First-principles data

formula	space group	system	theory	remark	Seebeck coefficient (1e+18 cm⁻³ doping, 900 K) [μV/K]	Seebeck coefficient (1e+19 cm⁻³ doping, 900 K) [μV/K]	Seebeck coefficient (1e+20 cm⁻³ doping, 900 K) [μV/K]	Seebeck coefficient (1e+21 cm⁻³ doping, 900 K) [μV/K]
Mg<sub>2</sub>CaSbAs	#156	p-type conduction	HSE06 + SOC	-	590	395	210	77
Ga<sub>4</sub>GeSb<sub>2</sub>Te	#121	p-type conduction	r²SCAN + SOC	The undoped crystal's own electrons and holes change the coefficient by 10 μV/K or more up to 10¹⁸ per cm³ at 600 K and up to 10¹⁹ at 900 K, and the second set's often at heavier doping and lower temperature too. Those values, of which some even have their sign reversed, hang on the gap, and on giving electrons and holes the same relaxation time. r2SCAN usually makes a gap too narrow. HSE06 gives these bands a gap of 0.74 eV	-77	274	195	83